[HSE06 hybrid DFT] β-MoB, (001)-plane biaxial strain: -1.6%: density of states within about 0.2 eV of the Fermi level = 0.324 states/eV per atom, mean Fermi velocity = 7.730 10⁵ m/s, energy relative to the unstrained cell = 11.61 meV/atom, mean in-plane stress, positive in tension = -11.80 GPa
[r2SCAN meta-GGA] Li3PSe3S (Cm): hole mass (harmonic mean over directions) = 1.104 m_e
[PET-OMat-S (machine-learned potential)] orthorhombic Pd3RhCo6 (Amm2, No. 38): volume = 12.6 Å³/atom
[AM05] orthorhombic WMoSiN (Pmm2, No. 25): density of states within about 0.2 eV of the Fermi level = 0.403 states/eV per atom, mean Fermi velocity = 3.766 10⁵ m/s
[HSE03] monoclinic La6Sb3Se2S (C2/m, No. 12): density of states within about 0.4 eV of the Fermi level = 0.368 states/eV per atom, energy of mixing from La2SbSe and La2SbS in the P4/mmm structure = -1.014 meV/atom
[r2SCAN meta-GGA] triclinic CuMn2As2O8 (P-1, No. 2): net magnetic moment = 0.85 μB/atom
[WC] cubic CsRbNaIrCl6 (F-43m, No. 216): mean electron effective mass = 0.65 m_e
[optB88-vdW] trigonal Cs2LiInF6 (P-3m1, No. 164) (remark: doubtful): hole mass (harmonic mean over directions) = 3.474 m_e
[r2SCAN meta-GGA] orthorhombic Ga2Al2N3As (Cmm2, No. 35), in the unit cell of Ga2Al2N3P (remark: doubtful: the gap is so narrow that the bands may be crossed or inverted): computed smallest direct gap = 0.114 eV
[MACE-MPA-0 (machine-learned potential)] IrNiCuAl3 (P4mm): lowest optical phonon at the zone centre (negative if imaginary) = 94.63 cm⁻¹
[r2SCAN meta-GGA] tetragonal ordered Ta0.25Nb1.75Pt (I4mm, No. 107): formation energy = -0.43 eV/atom
[r2SCAN meta-GGA] cubic PtIn2 (Fm-3m, No. 225): bulk modulus = 109 GPa
[r2SCAN meta-GGA] HfPt2Si2 (I4/mmm) (remark: without LO-TO splitting): highest zone-center phonon frequency = 557 cm-1
[HISS] triclinic ordered GaAlTe0.5S1.5Se (P1, No. 1): volume = 24.8 Å³/atom
[PET-OMAD-S (machine-learned potential)] tetragonal ordered Ta4Al0.5Ga0.5Ge (P422, No. 89), (001)-plane biaxial strain: +1.2%: volume = 16.8 Å³/atom
[MACE-MPA-0 (machine-learned potential)] orthorhombic CaGaSi (Pmmm, No. 47): volume = 21.6 Å³/atom
[GGA-PBEsol] NaAgAl2S4 (I-4), -1% biaxial strain in the (001) plane: energy relative to the unstrained cell = 0.593 meV/atom, mean in-plane stress, positive in tension = -0.444 GPa
[GGA-PBEsol] tetragonal ordered Mg0.25Cd0.5Zn0.25S (P-42m, No. 111): longitudinal speed of sound in a polycrystal = 4.781 km/s, transverse speed of sound in a polycrystal = 2.270 km/s, elastic Debye temperature = 268.4 K
[PET-MAD-S 1.6 (machine-learned potential)] hexagonal MoP, +2.4% uniaxial deformation along [1-100], cell otherwise fixed: lowest optical phonon at the zone centre (negative if imaginary) = 328.9 cm⁻¹
[r2SCAN meta-GGA] tetragonal ScNi2P2 (I4/mmm, No. 139): density of states within about 0.2 eV of the Fermi level = 0.287 states/eV per atom, Drude plasma energy (mean over directions) = 4.079 eV, Drude plasma energy (in the basal plane) = 3.888 eV, Drude plasma energy (along c) = 4.438 eV, resistivity times mean free path, ρλ (mean over directions) = 16.54 10⁻¹⁶ Ω m², resistivity times mean free path, ρλ (in the basal plane) = 18.23 10⁻¹⁶ Ω m²
[GGA-PBEsol] orthorhombic Mo2RhAl (Pmmm, No. 47): transverse speed of sound in a polycrystal = 2.645 km/s, elastic Debye temperature = 364.2 K
[vdW-DF-C09] tetragonal LaPtAu2 (I4/mmm, No. 139) (remark: without LO-TO splitting): highest zone-center phonon frequency = 162 cm-1
[optB88-vdW] Cu7Te (Fm-3m), on the lattice of Pd7Te: computed band gap = 0.00 eV
[mBJ] tetragonal CuGaSiSe4 (I-4, No. 82): computed smallest direct gap = 2.173 eV
[r2SCAN meta-GGA] trigonal ordered In0.25Ga0.75P0.25Sb0.75 (P3m1, No. 156), -3% uniaxial deformation along [1-100], cell otherwise fixed: density of states within about 0.2 eV of the Fermi level = 0.068 states/eV per atom, energy relative to the unstrained cell = 7.756 meV/atom, uniaxial stress, positive in tension = -3.014 GPa
[revPBE0] zinc-blende GaN (F-43m), +0.75% uniaxial strain along [111]: computed band gap = 3.67 eV; vs observed: unstrained GaN (zincblende, F-43m): band gap 3.28 eV (0 K)
[rev-vdW-DF2] AlBN2 (Cm): volume = 9.1 Å³/atom
[r2SCAN meta-GGA] orthorhombic AuSnSb2 (Cmmm, No. 65), external pressure of 2 GPa: lowest optical phonon at the zone centre (negative if imaginary) = 64.33 cm⁻¹
[rev-vdW-DF2] Ba4Si2SeS7 (P1): mean electron effective mass = 0.85 m_e
[GGA-PBEsol] trigonal Si5C (P3m1, No. 156), external pressure of 4 GPa: volume = 15.9 Å³/atom
[r2SCAN+SOC] tetragonal IrPtSn4 (P4/mmm, No. 123), (001)-plane biaxial strain: -0.8%: energy relative to the unstrained cell = 1.133 meV/atom, mean in-plane stress, positive in tension = -1.253 GPa
[GGA-PBEsol] orthorhombic ordered Ga0.6In0.4P0.8Sb0.2 (Imm2, No. 44): formation energy = -0.23 eV/atom